CaYAu3 [Cmcm]
functional: DFT-r2SCAN
N(EF): 0.63 per eV per atom

CuKO6P2 [C2/c]
functional: DFT-r2SCAN
mean net atomic charge of K from Bader analysis: 0.89 e
mean net atomic charge of Cu from Bader analysis: 0.72 e
mean net atomic charge of P from Bader analysis: 3.85 e
mean net atomic charge of O from Bader analysis: -1.55 e

AsHHgO5Zn [Pnma]
functional: DFT-r2SCAN
conduction-band density-of-states effective mass: 0.40 m0
effective density of states in the conduction band at room temperature: 6.3e+18 cm^-3
energy difference between the first and second conduction bands: 1.96 eV
effective mass of a hole (m*h): 3.2 m0
density of states effective mass of holes: 3.0 m0
valence-band effective DOS at room temperature: 1.3e+20 cm^-3

Ba2LaO6Ru [R-3]
functional: DFT-r2SCAN
energy above the hull (EAH): 0.0 meV per atom
cohesive energy (E_coh): 5.79 eV atom⁻¹
theoretical density: 6.46 g cm⁻³

Ge2PtSe3Y6 [C2/m]
functional: r2SCAN+rVV10
volume: 24.6 Å³/atom

Mg3NiRh2Sn3 [P-62m]
functional: DFT-r2SCAN
shear modulus of elasticity: 44.7 GPa
Young's modulus E: 117 GPa
transverse contraction ratio: 0.31
theoretical density: 7.29 g cm⁻³
bulk modulus −V(∂P/∂V): 100 GPa
universal anisotropy index A^U: 0.43

Ge4Ir5Sr2 [Fmmm]
functional: DFT-r2SCAN
volume: 19.1 Å³/atom

CsNa2Si17 [Fd-3m]
functional: DFT-r2SCAN
formation energy: -0.05 eV atom⁻¹

F6Rb2Se [P-3m1]
functional: DFT-r2SCAN
shortest Se–F distance: 1.95 Å
shortest Rb–F distance: 2.96 Å

BaCaVF7 [P21/c]
functional: r2SCAN+U
elastic constant C44: 28.6 GPa
elastic constant C55: 22.6 GPa
elastic constant C66: 30.9 GPa
elastic constant C15: 5.1 GPa
elastic constant C25: -8.1 GPa
elastic constant C35: 3.5 GPa

Mg4Ag2Ga [R-3m]
functional: DFT-r2SCAN
volume: 20.0 Å³/atom

Ni3Ir8 [C2/m]
functional: DFT-r2SCAN
Ni spin moment magnitude (with SOC): 0.56 μ_B
Ir spin moment magnitude (with SOC): 0.13 μ_B
net μ_spin (SOC): 2.57 μB per formula unit

S2Ti [I4/m]
functional: DFT-r2SCAN
mean net atomic charge of Ti from Bader analysis: 1.86 e
mean net atomic charge of S from Bader analysis: -0.93 e

CaPdSi3 [I4mm]
functional: DFT-r2SCAN
ε″ (interband, 3 eV): 19
ε″ (interband, 5 eV): 7.3

Fe3Ni4Pd [Pmma]
functional: DFT-r2SCAN
partial DOS of Fe 3d states at EF per eV and Fe atom: 0.43
partial DOS of Ni 3d states at EF per eV and Ni atom: 0.34
partial DOS of Pd 4d states at EF per eV and Pd atom: 0.20

AgClF6K2 [P-1]
functional: DFT-r2SCAN
main component Vzz of the EFG tensor at Cl: 73.5 ×10²¹ V/m²
EFG asymmetry (Cl): 0.02
magnitude of CQ(Cl): 145 MHz
highest nuclear quadrupole resonance frequency of chlorine: 72.6 MHz